Calculated properties

compound	symmetry	system	theory	remark	result
saddle point for the gas-phase SiH₂Cl₂ + O → SiHCl₂ + OH abstraction reaction	-	triplet path	ωB97X-D3(BJ)	-	Si-H distance (breaking bond) 1.57 Å; Si-H Mayer bond order (breaking bond) 0.70; O-H distance (forming bond) 1.40 Å; O-H Mayer bond order (forming bond) 0.30
diamond cubic Si	Fd-3m	Tc on Si's site, charge 0, spin 1/2, about D2d symmetry, nucleus: Si with 4 Si at 2.36 Å, 5.93 Å from the atom with the most spin, mean of 4 alike	PBEsol on HSE06 geometries	another electronic state than HSE06's; not a gapped ground state in this method; the isotropic part lacks core polarization	isotropic ²⁹Si hyperfine coupling a 0.02 MHz; axial ²⁹Si hyperfine coupling b (A∥ = a + 2b) 0.25 MHz
perovskite (SrTiO₃)_4 containing 1 substitutional Ba at Sr positions	-	(111) film clamped to the lattice of SrRuO3, space group Pm, pseudocubic axes a ≤ b ≤ c, single domain at 0 K and fixed strain	r2SCAN+rVV10 with PBEsol's Born charges and ε∞	this method missed its lab check; functionals disagree on how polar it is; for one orientation of the dopants; seems to include a switch that may be irreversible; the cell is polar, so this may be a frozen ferroelectric's response; r2SCAN+rVV10 missed a lab check of how strain shifts anatase's soft mode; omits the quantum motion that keeps real SrTiO3 non-polar	polarization induced by 1 MV/cm (normal to the film, in the softer sense) 50.64 μC/cm²; energy density stored at 1 MV/cm (normal to the film, in the softer sense) 3.48 J/cm³
gaseous Co(EtCp)	-	name: (ethylcyclopentadienyl)cobalt	ωB97M-V//ωB97X-D3(BJ)	-	Co 3d share of the orbital emptied by vertical ionization 92 %; C 2p share of the orbital emptied by vertical ionization 6 %; root-mean-square radius of the orbital emptied by vertical ionization 1.0 Å
PH₂F → PHF + H (gas phase)	-	-	r2SCAN-D4//ωB97X-D3(BJ)	not checked against measurements	bond dissociation energy at 0 K 3.17 eV
gas-phase dissociative ionization e⁻ + SiMe3(CH2Ph) → SiMe2(CH2Ph) + CH3⁺ + 2 e⁻	-	-	r2SCAN-D4//ωB97X-D3(BJ)	not checked against measurements	thermochemical threshold energy at 0 K 13.75 eV
alpha-cristobalite SiO₂ (101) surface, single silanol coverage 4.9 /nm²	-	reaction O-H* + O-BCl2* → (O)2BCl* + HCl (later ligand exchange; following O-H* + BCl3 → O-BCl2* + HCl; the grafted B is bonded to one O of the surface), 1.63 nm² cell	ωB97M-V//r2SCAN+rVV10 with a CCSD(T) cluster correction	r2SCAN+rVV10 missed its lab check on barriers	activation barrier 0.92 eV; reverse barrier (from the adsorbed products) 0.82 eV
RuCp2 adsorbed on bare α-MoO3(010)	-	coverage 0.77 per nm², intact	r2SCAN+rVV10	not checked against measurements; the gap nearly closes, so it's sensitive to the cell and method	adsorption energy (negative if bound) -0.83 eV
F₂ on a β-Si₃N₄(0001) substrate with OH and NH areal densities of 6.0 and 6.0 nm⁻², respectively	-	coverage 0.67 per nm², intact	RPBE-D3//r2SCAN+rVV10	not checked against measurements; the surface is metastable, as it has a lower form; at best metastable, as a reacted form is lower in r2SCAN+rVV10	adsorption energy (negative if bound) -0.12 eV
fcc-Rh(111)/O/fcc-Rh(111) with an interfacial O areal density of 3.6 nm⁻²	-	listed from the bottom up, close-packed rows parallel, the two leads aligned	RPBE	the same calculation in r2SCAN missed its lab check; an idealized interface	work of separation (at the weakest cut) 2.45 J/m²
[Ru(C₆H₅N₃)(OH)(H₂O)₄]2+ cation in aqueous media	-	octahedral, doublet, ligand bound by 1 ring N, protonated at ring N; ligand, in any protonation state: benzotriazole	B3LYP-D4/C-PCM with no outer waters	-	highest harmonic wavenumber 3797 cm-1
manganese-doped tetragonal Hf₀.₅Zr₀.₅O₂ (space group P42/nmc) with Mn on 3.12% of its cation sites and compensating vacancies on 1.56% of its O sites	-	stress-free, one quasi-random Zr16Hf15MnO63 cell	r2SCAN+rVV10	-	volume per cation site 33.23 Å³; net spin moment of the cell (from a start with parallel spins) 5 μB